Calculated properties

crystal, symmetry, system, theory, result
NbVW₂, #10, P2/m order with 50% unlike pairs, DFT (r2SCAN), density of states within about 0.4 eV of the Fermi energy 0.767 states/eV per atom
TaNb₂N₃, #31, -0.8% biaxial strain in the (001) plane, DFT (r2SCAN), maximum first-shell bond length around niobium 2.238 angstrom; strain perpendicular to the (001) plane 0.453 %
Cs2PbGeBr6, P4/mmm, -, DFT-PBE, heat of formation -1.29 eV atom⁻¹
Na9Sn4, Cmcm, -, r2SCAN+rVV10, density of states within about 0.4 eV of the Fermi energy 0.274 states/eV per atom
In₂BSbAs₂, #44, -0.75% biaxial strain in the (001) plane, DFT (LDA), V/N 23.8 Å^3/atom
Sc₂AlN₃, #164, -, DFT-PBE, computed band-gap energy 0.36 eV
WMo₂S₆, #8, -1.5% biaxial strain in the (001) plane, PBE0@PBE, computed band-gap energy 2.05 eV
LiMn6In3Sb3, P-6m2, -, DFT-PBEsol, V/N 16.8 Å^3/atom